compound; space group; measured; functional; remark; energy of formation [eV/atom]
CaSr2Zn3; P4/mmm, No. 123; -; OFR2; doubtful: it includes the strain energy of another functional's geometry; -0.16
NiGaSn; F-43m; -; r²SCAN; -; -0.25
WZn; P21/m; -; HSE06; doubtful: it includes the strain energy of another functional's geometry; 0.22
ZnGeAs2; Pna21; ZnGeAs2 (I-42d): formation enthalpy -73.2 kJ/mol; optB88-vdW; doubtful: it includes the strain energy of another functional's geometry; -0.12
AlCoRuZr; F-43m, No. 216; -; vdW-DF2; -; -0.65
Ag2HgSe2SiTe2; Fmm2, No. 42; -; LDA; -; -0.11
Ga3Al2As2Sb3; R3m; -; PBEsol; -; -0.21
Pb3SSeTe; C2/m, No. 12; -; PET-OMat-S (machine-learned potential); -; -0.49
AlY2Zn; Amm2, No. 38; -; SCAN; doubtful: it includes the strain energy of another functional's geometry; -0.44
CCr2Ga; C2/m, No. 12; -; PET-OMat-S (machine-learned potential); -; -0.12
CsHI2; C2/c, No. 15; -; r2SCAN+rVV10; -; -1.07
Ni2Si; P-62m, No. 189; Ni2Si (Pnma): formation enthalpy -33.6 kcal/mol, or -0.486 eV/atom (298 K); r2SCAN+rVV10; -; -0.54
O6Sn2Zr; P-31m, No. 162; -; PBEsol; -; -2.24
InPtRhSc; I-4m2, No. 119; -; vdW-DF3-opt2; doubtful: it includes the strain energy of another functional's geometry; -0.90
Ge2TaTi2Zr; P4mm, No. 99; -; AM05; -; -0.65
LaCu2Ni3; P6/mmm; formation enthalpy -128.3 kJ/mol, or -0.2216 eV/atom (298 K); HSE06; -; -0.18
TiWCu; P4/nmm; -; PBEsol; -; -0.14
In3Sc2Y; P4/mmm, No. 123; -; optB86b-vdW; doubtful: it includes the strain energy of another functional's geometry; -0.48
GaSnZn; Fmmm, No. 69; -; PBEsol; -; 0.07
In2Mg3Se6; R3, No. 146; -; PET-OMat-S+D3(BJ) (machine-learned potential); -; -0.88
VMo2CrO6; R3; -; LDA; -; -2.27
Br2Cs2H4K3Na; Amm2, No. 38; -; r2SCAN+D4; -; -0.86
IrNbSi; F-43m, No. 216; -; LDA; -; -0.72
Cd2Cs2SSe2; C2/m, No. 12; -; mBEEF; -; -1.03